| formula | space group | case | method | result | experiment |
|---|---|---|---|---|---|
| NiAs-type MoN | P63/mmc | - | DFT-PBEsol | unit-cell parameter a 2.829 Å; cell parameter along the c axis 5.633 Å; density 9.354 g/cm³; mean distance to the closest neighbouring atom 2.157 Å | MoN (hexagonal): density 9.18 g/cm³ (theoretical density) |
| monoclinic Al4As3Sb | Cm | biaxially strained by -0.5% in the (010) plane | GFN1-xTB (tight binding) | volume per atom 22.4 A^3/atom | - |